| formula | space group | functional | theoretical E_gap [eV] | measured |
|---|---|---|---|---|
| C23H14O | P-1 | HSE06 | 2.49 | - |
| C5H8N4O2 | No. 29 | HSE06 | 6.40 | - |
| SbBO4 | No. 141 | HSE06 | 3.52 | - |
| h-BN-type ZnO | P63/mmc | HSE06 | 2.73 | ZnO (hexagonal): band gap = 3.3 eV (4 K, direct) |
| cubic perovskite CsHgF3 | No. 221 | HSE06 | 2.43 | - |
| Mg3RuO6 | No. 148 | r2SCAN | 0.00 | - |
| URuS3 | No. 62 | HSE06 | 1.56 | - |
| BaGeTeO6 | No. 188 | GW (G0W0@r2SCAN) | 5.86 | - |
| ordered Ta0.5Nb0.5Mn2 | No. 216 | r2SCAN | 0.00 | - |
| RaSr4Ti5O15 | P4/mmm | HSE06 | 3.28 | - |
| HfTa2Fe3 | No. 123 | r2SCAN | 0.00 | - |
| FeNbMoO6 | P42nm | HSE06 | 1.39 | - |
| K(HF)2(AsF6) | No. 12 | HSE06 | 8.30 | - |
| Sc6Cu5In | No. 65 | r2SCAN | 0.00 | - |
| Ba4AgO | Cmcm | HSE06 | 0.00 | - |
| lutetium(III) fluoride | No. 221 | HSE06 | 8.97 | - |
| Na2GaCrF8 | No. 65 | HSE06 | 5.22 | - |
| K4AcPu3O12 | I4/mmm | HSE06 | 2.13 | - |
| SrCa2MnCl8 | P2/m | HSE06 | 5.66 | - |
| Hf7S12 | No. 2 | HSE06 | 0.00 | - |
| Cs4TlI5 | I4 | HSE06 | 4.29 | - |
| KLiCu2Se2 | No. 164 | HSE06 | 1.49 | - |
| C7H13Cl3HgN2 | No. 9 | HSE06 | 4.48 | - |
| LaAg3F12 | No. 167 | HSE06 | 3.58 | - |
| Rb3Ag2FeCl9 | P-3m1 | r2SCAN+U+rVV10 | 0.00 | - |
| Mg(H2PO4)2·4H2O | No. 2 | HSE06 | 7.59 | - |
| LaSe2Br2 | No. 2 | r2SCAN+rVV10 | 0.78 | - |
| Cu2PdIn | No. 216 | r2SCAN | 0.00 | - |
| BaMg9Ag3 | No. 12 | r2SCAN | 0.00 | - |
| LiSr2PaS5 | No. 36 | HSE06 | 2.41 | - |
| LaFeCoC2 | No. 119 | HSE06 | 0.00 | - |
| C14H13N3O6 | No. 4 | HSE06 | 3.01 | - |